Calculated properties

Crystal, Space group, expt., Functional, Result
Sr2BiNbO6, Amm2, -, DFT-r2SCAN, density 4.129 g/cm³; mean distance to the nearest neighbour 2.027 Å; lattice constant a 7.739 Å; lattice constant b 6.125 Å; lattice constant c 9.725 Å; mean distance from the Sr site to its 11 nearest neighbours 3.232 Å
ordered In₀.₇₅Ga₀.₂₅Sb, "Pm, no. 6", -, DFT-PBE, density 5.371 g/cm³; mean distance to the nearest neighbour 2.786 Å; lattice constant a 7.581 Å; lattice constant b 4.605 Å; lattice constant c 7.980 Å; β of the conventional cell 90.00 °
lead monosulfide, "Cmcm, no. 63", "PbS (galena, Fm-3m): density 7.597 g/cm³ (298 K)", rev-vdW-DF2, density 7.646 g/cm³; mean distance to the nearest neighbour 2.712 Å; lattice constant a 4.136 Å; lattice constant b 11.72 Å; lattice constant c 4.289 Å; mean distance from the Pb site to its 5 nearest neighbours 2.929 Å
NiAs-type PtSb, -, "a = 4.13, c = 5.482 Å (NiAs type)", DFT-PBEsol, density 12.80 g/cm³; mean distance to the nearest neighbour 2.751 Å; lattice constant a 4.166 Å; lattice constant c 5.470 Å; mean distance from the Sb site to its 6 nearest neighbours 2.767 Å